Computed values

pristine Ru(0001) compared to a-HfO2 with a surface OH density of 6.7 per nm², initial uptake of trichloro(cyclopentadienyl)hafnium after the inhibitor bis(dimethylamino)dimethylsilane (100 Pa; a full layer wherever it stays), precursor at 10 Pa / transition-state theory on r²SCAN+rVV10 (no better than guessing on published processes) (remark: this method missed its lab check on sticking probabilities; first steps on ideal surfaces, not a film's selectivity; one patch of a glass that a learned potential made; this approach missed its lab check on selectivity; uptake on HfO2 is rough; uptake on Ru(0001) may be too high) / log10 of the uptake rate on Ru(0001) over that on HfO2 (150 °C) 2.2 / log10 of the uptake rate on Ru(0001) over that on HfO2 (250 °C) 1.3 / log10 of the uptake rate on Ru(0001) over that on HfO2 (350 °C) 0.7
gas-phase reaction AlCl3 + H2O → AlCl2(OH) + HCl / ωB97M-V//PBE0-D3(BJ) (remark: not checked against measurements) / reaction enthalpy at 298 K 15.1 kJ/mol / Gibbs energy of reaction at 298 K and 1 bar 13 kJ/mol / Gibbs energy of reaction at 500 K and 1 bar 11 kJ/mol / Gibbs energy of reaction at 700 K and 1 bar 8 kJ/mol